V3NiAl (P2_1/m, monoclinic)
functional: DFT-r2SCAN
V_zz at the Ni nucleus: -0.22 ×10²¹ V/m²
asymmetry parameter of the electric field gradient at Ni: 0.47
Ni quadrupolar coupling constant C_Q (absolute value): 0.868 MHz
highest ν_NQR(Ni): 0.450 MHz
V_zz at the Al nucleus: -0.17 ×10²¹ V/m²
asymmetry parameter of the electric field gradient at Al: 0.95

SrAl2Sn2 (I4/mmm, tetragonal)
functional: DFT-r2SCAN
V_zz at the Sr nucleus: 0.90 ×10²¹ V/m²
asymmetry parameter of the electric field gradient at Sr: 0.00
Sr quadrupolar coupling constant C_Q (absolute value): 6.62 MHz
highest ν_NQR(Sr): 1.10 MHz
V_zz at the Al nucleus: 0.07 ×10²¹ V/m²
asymmetry parameter of the electric field gradient at Al: 0.00

TiCuSi2 (P4/nmm)
functional: DFT-r2SCAN
V_zz at the Ti nucleus: -0.69 ×10²¹ V/m²
asymmetry parameter of the electric field gradient at Ti: 0.00
Ti quadrupolar coupling constant C_Q (absolute value): 4.10 MHz
highest ν_NQR(Ti): 0.879 MHz
V_zz at the Cu nucleus: 0.70 ×10²¹ V/m²
asymmetry parameter of the electric field gradient at Cu: 0.00

RbTlMo2O8 (P-3m1, trigonal)
functional: DFT-r2SCAN
V_zz at the Rb nucleus: -4.81 ×10²¹ V/m²
asymmetry parameter of the electric field gradient at Rb: 0.00
Rb quadrupolar coupling constant C_Q (absolute value): 15.5 MHz
highest ν_NQR(Rb): 7.77 MHz
V_zz at the Tl nucleus: -6.41 ×10²¹ V/m²
asymmetry parameter of the electric field gradient at Tl: 0.00

RbNaOsO4 (I-4)
functional: DFT-r2SCAN
V_zz at the Rb nucleus: 0.21 ×10²¹ V/m²
asymmetry parameter of the electric field gradient at Rb: 0.00
Rb quadrupolar coupling constant C_Q (absolute value): 0.674 MHz
highest ν_NQR(Rb): 0.337 MHz
V_zz at the Na nucleus: 0.157 ×10²¹ V/m²
asymmetry parameter of the electric field gradient at Na: 0.00

HfNbRh6 (P-6m2)
functional: DFT-r2SCAN
V_zz at the Hf nucleus: -2.54 ×10²¹ V/m²
asymmetry parameter of the electric field gradient at Hf: 0.00
Hf quadrupolar coupling constant C_Q (absolute value): 207 MHz
highest ν_NQR(Hf): 44.3 MHz
V_zz at the Nb nucleus: -1.39 ×10²¹ V/m²
asymmetry parameter of the electric field gradient at Nb: 0.00

C2H3KN4O4 (P2_1/c, monoclinic)
functional: r²SCAN+rVV10
V_zz at the K nucleus: 1.37 ×10²¹ V/m²
asymmetry parameter of the electric field gradient at K: 0.64
K quadrupolar coupling constant C_Q (absolute value): 2.00 MHz
highest ν_NQR(K): 1.07 MHz

Mg2In3Bi2 (C2/m, monoclinic)
functional: r²SCAN+rVV10
V_zz at the Mg nucleus: 0.93 ×10²¹ V/m²
asymmetry parameter of the electric field gradient at Mg: 0.16
Mg quadrupolar coupling constant C_Q (absolute value): 4.48 MHz
highest ν_NQR(Mg): 1.34 MHz
V_zz at the Bi nucleus: 27.7 ×10²¹ V/m²
asymmetry parameter of the electric field gradient at Bi: 0.58

Ba3Pd2In (P2_1/c, monoclinic)
functional: DFT-r2SCAN
V_zz at the In nucleus: 13.3 ×10²¹ V/m²
asymmetry parameter of the electric field gradient at In: 0.28
In quadrupolar coupling constant C_Q (absolute value): 249 MHz
highest ν_NQR(In): 41.2 MHz

K2CeBr4F2 (C2/m, monoclinic)
functional: r²SCAN+rVV10
V_zz at the K nucleus: -0.83 ×10²¹ V/m²
asymmetry parameter of the electric field gradient at K: 0.97
K quadrupolar coupling constant C_Q (absolute value): 1.21 MHz
highest ν_NQR(K): 0.695 MHz
V_zz at the Ce nucleus: -24.1 ×10²¹ V/m²
asymmetry parameter of the electric field gradient at Ce: 0.19

LaCr2C2 (I4/mmm, tetragonal)
functional: DFT-r2SCAN
V_zz at the La nucleus: -18.0 ×10²¹ V/m²
asymmetry parameter of the electric field gradient at La: 0.00
La quadrupolar coupling constant C_Q (absolute value): 89.6 MHz
highest ν_NQR(La): 19.2 MHz
V_zz at the Cr nucleus: 2.96 ×10²¹ V/m²
asymmetry parameter of the electric field gradient at Cr: 0.00

Mg5Au4Bi (P4/mmm, tetragonal)
functional: DFT-r2SCAN
V_zz at the Bi nucleus: -26.7 ×10²¹ V/m²
asymmetry parameter of the electric field gradient at Bi: 0.00
Bi quadrupolar coupling constant C_Q (absolute value): 273 MHz
highest ν_NQR(Bi): 45.5 MHz